Nb2Co4Si3 [P-3m1], on the lattice of Nb2Co4Al3 | HSE06 | density of states within about 0.2 eV of the Fermi level: 0.159 states/eV per atom | spin polarisation near the Fermi level: -4.50 % | largest spin moment on one atom: 1.671 μB
delta-Al₃Ni₂ [P-3m1], +2.25% shear strain between [1-100] and [0001] | r2SCAN | density of states within about 0.2 eV of the Fermi level: 0.239 states/eV per atom | energy relative to the unstrained cell: 2.072 meV/atom | shear stress: 2.251 GPa
Sc6CoNi [Pmmm], +1.2% uniaxial strain along [010] | PBEsol | density of states within about 0.2 eV of the Fermi level: 1.468 states/eV per atom | spin polarisation near the Fermi level: 0.86 % | largest spin moment on one atom: 0.169 μB | energy relative to the unstrained cell: 0.675 meV/atom | uniaxial stress, positive in tension: 1.024 GPa
SnWS₂Se₂ [Pm], at 4 GPa | rVV10 | density of states within about 0.2 eV of the Fermi level: 0.246 states/eV per atom
RbReF₆ (rubidium rhenium fluoride) [R-3m] | PBEsol (remark: doubtful: the average over energy may be far from the value at the Fermi level itself, and can even change the other way) | density of states within about 0.2 eV of the Fermi level: 0.981 states/eV per atom
titanium diselenide (TiSe₂) [R-3m], +0.8% biaxial strain in the (0001) plane | r2SCAN+D3(BJ) (remark: doubtful: the average over energy may be far from the value at the Fermi level itself, and can even change the other way) | density of states within about 0.2 eV of the Fermi level: 0.197 states/eV per atom
Nb3VAu2 [P1] | LDA | density of states within about 0.2 eV of the Fermi level: 0.690 states/eV per atom
rock-salt scandium nitride, +0.5% biaxial strain in the (001) plane | PBEsol | density of states within about 0.2 eV of the Fermi level: 0.031 states/eV per atom | energy relative to the unstrained cell: 0.732 meV/atom | mean in-plane stress, positive in tension: 2.321 GPa
intermetallic LuPt₂Al₂ [P4/nmm], on the lattice of LaPt2Al2 | r2SCAN+SOC (remark: doubtful) | density of states within about 0.2 eV of the Fermi level: 0.607 states/eV per atom
beta-tin, +4.5% shear strain between [110] and [001] | PBEsol | density of states within about 0.2 eV of the Fermi level: 0.469 states/eV per atom | mean Fermi velocity: 12.73 10⁵ m/s | energy relative to the unstrained cell: 3.482 meV/atom | shear stress: 0.964 GPa
intermetallic Ti₃Co₂Cu [P4/mmm], +0.75% shear strain between [001] and [100] | PBEsol | density of states within about 0.2 eV of the Fermi level: 1.175 states/eV per atom | energy relative to the unstrained cell: 0.137 meV/atom | shear stress: 0.448 GPa
intermetallic HfRh₆Sn [P4/mmm] | mBEEF | density of states within about 0.2 eV of the Fermi level: 0.675 states/eV per atom
intermetallic Pt₄Co₂PdNi [Amm2] | HSE06 | density of states within about 0.2 eV of the Fermi level: 0.402 states/eV per atom | spin polarisation near the Fermi level: -20.01 % | largest spin moment on one atom: 2.446 μB
intermetallic SrRu₂Ga₅ [Immm] | HSE06 | density of states within about 0.2 eV of the Fermi level: 0.410 states/eV per atom | shear modulus (Hill average): 34.08 GPa | Young's modulus (Hill average): 88.85 GPa | Poisson's ratio (Hill average): 0.304 | longitudinal speed of sound in a polycrystal: 4.125 km/s | transverse speed of sound in a polycrystal: 2.190 km/s
intermetallic Ti₅Mg₂ [C2/m], +2.25% uniaxial strain along [010] | MS0 | density of states within about 0.2 eV of the Fermi level: 1.252 states/eV per atom
intermetallic Ag₉Li [Pmmm], on the lattice of Ag9Cu | PBEsol (remark: doubtful: the k-mesh, or the interpolation on it, may be too coarse) | density of states within about 0.2 eV of the Fermi level: 0.258 states/eV per atom